First-principles data

Formula; Symmetry; System; Theory; Result; experiment
HfZrO4; Pc; -; PBEsol; static dielectric constant ε_0 19; Hf0.5Zr0.5O2 (alloy, mixed orthorhombic/tetragonal): static permittivity = 61 (298 K, 10 nm ALD film, oxygen-deficient (0.1 s ozone dose), 1 kHz, zero bias, small-signal capacitance)
TaSi3Ge4; Amm2; -; GFN1-xTB (tight binding); elastic-constant Debye temperature T_D 228.0 K; -
Ru3PbO8; C2/m; -3% uniaxial strain along [001], other dimensions held; PBE; "density of electronic states g(E) within roughly 0.4 eV on either side of the Fermi level 0.594 states/eV per atom; ΔE vs. the undeformed cell 7.925 meV per atom; stress along the uniaxial loading direction (positive for tension) -7.312 GPa"; -
In2CuNi3; P-6m2; at 12 GPa; PBEsol; change in cell volume -6.600 %; -